First-principles data

BaPb2Zr3O9 (space group Amm2), +1% [100] uniaxial strain
functional: GLLB-SC
calculated bandgap: 5.76 eV